Computed values

Within transition-state theory on RPBE with r2SCAN+rVV10's prefactor, an adsorbed Ti monomer on compressively strained Cu(110) (3%, biaxial) (remark: not checked against measurements; the adatom is metastable, as it's lower once it enters or rearranges the surface) is found to have a rate per path of hopping in the easiest direction (25 °C) of 2.1e+10 s⁻¹ and a rate per path of hopping in the easiest direction (100 °C) of 5.5e+10 s⁻¹.
Within HISS, O interstitial near the polar-face interfaces of SiO2 on 4H-SiC, model 3 (4.6 Å deep on the 4H-SiC side of interface 1, Si-face 4H-SiC(0001)/SiO2, 1 C + 1 Si bonds at q = 0, 3 Si bonds at q = -2) (remark: one site in one model; a metastable level in HSE06; the same calculation in HSE06 missed its lab check) is found to have a transition level above valence band of 4H-SiC (-1/-2) of 2.43 eV.
Within r2SCAN on r2SCAN+rVV10 geometries, a surface Hf atom (bonded to 6 O, and to F of the adsorbate; 1.6 Å below the adsorbate-free surface's top heavy atom) beside reacted NF3 (split into F2N (on N) and F (on Hf)) on aminated m-HfO2(001) with 3.8 bridging NH2/nm² and 3.8 bridging OH/nm² (coverage = 0.95/nm2) (remark: the surface is metastable, as it has a lower form; other products may be lower) is found to have a Bader charge of Hf (ground state) of 2.66 e and a Bader charge of Hf (with the core hole, counting its charge) of 2.81 e.
the oxidative addition RhH(CO)3(g) + CH3OH(g) → RhH2(CH3O)(CO)3(g) was studied in transition-state theory with Eckart tunneling on ωB97M-V//ωB97X-D3(BJ) (remark: this method missed its lab check on rates; may be far slower at low pressure), where its log10 of the rate constant in cm³ molecule⁻¹ s⁻¹ (100 °C, high-pressure limit) equals -35.5, its log10 of the rate constant in cm³ molecule⁻¹ s⁻¹ (200 °C, high-pressure limit) equals -31.1, its log10 of the rate constant in cm³ molecule⁻¹ s⁻¹ (300 °C, high-pressure limit) equals -28.2 and its log10 of the rate constant in cm³ molecule⁻¹ s⁻¹ (400 °C, high-pressure limit) equals -26.1.